When Al1 As5 B1 Ga3 [Imm2] is calculated with sX-LDA, the computed E_gap is 0.97 eV.
When Al1 B2 [P6/mmm] is calculated with HSE06, the computed E_gap is 0.00 eV.
We ran HSE06 on the (110) surface of ScPdAuZn [F-43m] (6.8 Å film) and found that its computed E_gap is 0.00 eV.
When Bi2 La1 Lu1 O2 S4 [Imma] is calculated with MN15, the computed E_gap is 3.03 eV.
When Ba4 Ca1 O6 Sr1 [C2/m] is calculated with HSE06, the computed E_gap is 3.51 eV.
We ran r²SCAN+SOC on the (010) surface of BaPt2InSn [P21/m] (9.3 Å film) and found that its computed E_gap is 0.00 eV.
We ran HSE12s on a two-dimensional crystal of Br1 I1 Nb1 Se2 [P1̄] (2-layer stack) and found that its computed E_gap is 1.88 eV.
We ran OFR2 on Ba1 Mg1 N4 [C2] and found that its computed E_gap is 0.00 eV.
We ran r²SCAN on a (100) slab of C1 N2 Nb1 Ti2 [I4mm] (4.6 Å slab) and found that its computed E_gap is 0.00 eV.
When Mg1 Sc1 Ta1 [Fmm2] is calculated with PBEsol, the computed E_gap is 0.00 eV.
When ZrMo2O8 [P-3m1] is calculated with DD-r²SCANH, the computed E_gap is 5.85 eV.
We ran HSE12 on a (010) slab of Bi1 Ga1 O4 [Cmmm] (10.1 Å slab) and found that its computed E_gap is 1.70 eV.